First-principles data

At the r2SCAN meta-GGA level, triclinic magnesium pyroborate shows an electronic permittivity by r2SCAN of 2.69.

At the VASP (LAK) level, Mg2Cd2Se3Te on In2PAs at −0.6% strain, cation first, with P–Zn pairs (remark: positive if it keeps its carrier in the second material) shows a valence band offset of 0.960 eV and a conduction band offset of -0.0154 eV.

According to r2SCAN meta-GGA, ZnCaRb2H6 in Fm-3m has a volume of 14.7 Å³ per atom.

According to r2SCAN meta-GGA, IrNiLa2 in Fm-3m has a magnetic moment of 0.00 μB per atom.

According to r2SCAN meta-GGA, Li2Mg2AlP3 in Imm2 has a calculated band gap of 1.89 eV.

According to VASP (PBEsol), beryllium-doped GaP containing 30 mol% GaAs, with a dopant concentration of 10^18.2 cm⁻³, grown at 750 °C and anion share 0.4 (remark: an upper limit) has a log10 of the compensating charge per cm³ of 12.

According to r2SCAN meta-GGA, calcium neptunate in C2/m has a formation energy of -3.23 eV per atom.

According to our DFT code (PBEsol), Si: the Si(001) surface with 2 Br and 2 Si added, structure b1faf4 has an energy from the start of -1.90 eV.

According to RPBE, B2 cobalt aluminide (110) in Pm-3m has an adsorption energy of Cl by RPBE of -1.15 eV, an adsorption energy of OH by RPBE of -0.39 eV and an adsorption energy of Cl less that of OH by RPBE of -0.76 eV.

At the r2SCAN meta-GGA level, MAB phase Mo2AlB2 in Cmmm shows a density of 7.23 g/cm³, an energy above competing phases of 23 meV/atom, a cohesive energy of 5.91 eV/atom and a states at Fermi level of 0.37 per eV per atom.

According to Quantum ESPRESSO (PBE, unrelaxed), NiSi2 (C1) at Si richness 0.7 has a share of the leading facets of 70.0 %, a mean work function of 4.63 eV and a spread of the work function of 187 meV.

According to VASP (PBEsol with hybrid band edges), Si, doped with 10^16 cm⁻³ Al and 10^18.1 cm⁻³ As, grown at 400 °C with 10^−3.5 bar of hydrogen has a log10 of the holes per cm³ of 3.112, an acceptor level of 0.0327 eV, a log10 of the solubility per cm³ of 14.28 and a supersaturation of 0.115 eV.

According to DFT (PBE), AlSrH4Cl in Pmmn has a density of 2.48 g/cm³, an energy above competing phases of 66 meV/atom and a cohesive energy of 2.86 eV/atom.

According to HSE06+D3, CdBiO2Br in I4mm has a magnetic moment of 0.00 μB per atom.

According to r2SCAN meta-GGA, Bi2Si3As2O12 in I2_13 has a volume of 14.2 Å³ per atom.

At the r2SCAN meta-GGA level, LaMg2 in P63/mmc shows a magnetic moment of 0.00 μB per atom.

According to r2SCAN meta-GGA, ThLaSiI in P3m1 (remark: the magnetic order is undecided) has a magnetic moment of 0.01 μB per atom.

At the r2SCAN meta-GGA level, L10 ZnPt shows a density of 15.29 g/cm³, an energy above competing phases of -79 meV/atom, a cohesive energy of 4.21 eV/atom and a states at Fermi level of 0.21 per eV per atom.

At the VASP (PBEsol) level, Al-doped 4H-SiC (N_Al = 10^18 cm⁻³, T_growth = 2200 °C, anion share = 1) shows a log10 of the holes per cm³ of 17.45, an acceptor level of 0.160 eV, a log10 of the solubility per cm³ of 20.70 and a supersaturation of -1.83 eV.

According to r2SCAN meta-GGA, Mo2Hf3C4 in C2/m has a magnetic moment of 0.00 μB per atom.

According to r2SCAN meta-GGA, GaAcSi in P2_13 has a volume of 25.5 Å³ per atom.

At the PET-MAD (on structures that it relaxed, not DFT) level, AlB (0001) in P-3m1 shows a barrier to splitting gaseous H2 by a learned potential, which relaxed the structures of 0.91 eV.

According to HSE06+D3, Rb2LiBi in P63/mmc has a calculated band gap of 0.71 eV.

According to r2SCAN meta-GGA, Ir2PaNa in Fm-3m has a magnetic moment of 0.00 μB per atom.